{"formula": "silicon diffusion along the Σ=13 (431)[-111] symmetric tilt boundary of body-centred cubic Mo", "xc": "r²SCAN", "remark": "this method missed its lab check", "energy of substitutional Si relative to the lowest-energy Si configuration there [eV]": 0.00, "substitutional silicon–molybdenum vacancy pair energy relative to the most stable silicon state there [eV]": 1.52, "relative stability of the Si interstitial/interstitialcy (energy above the lowest-energy Si state there) [eV]": 0.99}
{"formula": "Si diffusion along the (10-12)[1-210] symmetric tilt grain boundary in hcp Ru", "xc": "r²SCAN", "remark": "this method missed its lab check", "energy of substitutional Si relative to the lowest-energy Si configuration there [eV]": 0.00, "substitutional silicon–ruthenium vacancy pair energy relative to the most stable silicon state there [eV]": 1.21, "relative stability of the Si interstitial/interstitialcy (energy above the lowest-energy Si state there) [eV]": 2.83}
{"formula": "Si diffusion in bulk Rh", "xc": "RPBE", "remark": "the same calculation in r2SCAN missed its lab check", "energy of substitutional Si relative to the lowest-energy Si configuration there [eV]": 0.00, "substitutional silicon–rhodium vacancy pair energy relative to the most stable silicon state there [eV]": 1.59}
{"formula": "Si diffusion along the Σ5 (310)[001] symmetric tilt grain boundary in bcc W", "xc": "RPBE", "remark": "the same calculation in r2SCAN missed its lab check", "energy of substitutional Si relative to the lowest-energy Si configuration there [eV]": 0.08, "relative stability of the Si interstitial/interstitialcy (energy above the lowest-energy Si state there) [eV]": 0.00}